| Crystal | Case | Method | Remark | Intrinsic-atomic-orbital (IAO) charge of Si (ground state) [e] |
|---|---|---|---|---|
| SiO₂-on-Si₃N₄ structure | Si atom (bonded to 3 N at 1.71 to 1.81 Å; 3.4 Å from the defect's centre; 5.7 Å into the amorphous Si3N4 from the other interface) at an N vacancy (charge 0; spin moment 1 μB; 5.8 Å into the amorphous Si3N4 from the interface) in a stack | hybrid DFT (HSE06) | one small model of the interface; atoms move off their sites; a lower structure may be missing | 1.10 |
| m-phase HfO₂(001) on an amorphous SiO₂ layer | Si atom (bonded to 1 F at 1.67 Å and 2 O at 1.70 to 1.86 Å; bonded to the added F; 1.8 Å into the amorphous SiO2 from the interface) at an O vacancy with added 2 F (charge -2; 0.2 Å into the amorphous SiO2 from the interface) in a stack | hybrid DFT (HSE06) | one small model of the interface; atoms move off their sites | 0.85 |
| Hf₀.₅Zr₀.₅O₂/SiO₂ bilayer on (001) silicon | Si atom (bonded to 1 H at 1.45 Å and 3 O at 1.61 to 1.71 Å; bonded to the added H; 1.2 Å into the amorphous SiO2 from the SiO2/Hf0.5Zr0.5O2 interface nearest the channel's lower face) at interstitial H (charge -1; 2.2 Å into the amorphous SiO2 from the SiO2/Hf0.5Zr0.5O2 interface nearest the channel's lower face) in a stack | hybrid DFT (HSE06) | one small model of the interface | 1.51 |
| heterostructure of Al₂O₃ on 4H-SiC with (0001) substrate orientation | Si atom (bonded to 4 C at 1.86 to 1.91 Å; 3.6 Å from the defect's centre; 3.3 Å into the 4H-SiC from the interface at the Si face (0001) of 4H-SiC) at interstitial H (charge -1; 5.2 Å into the 4H-SiC from the interface at the Si face (0001) of 4H-SiC) in a stack | hybrid DFT (HSE06) | one small model of the interface | 1.06 |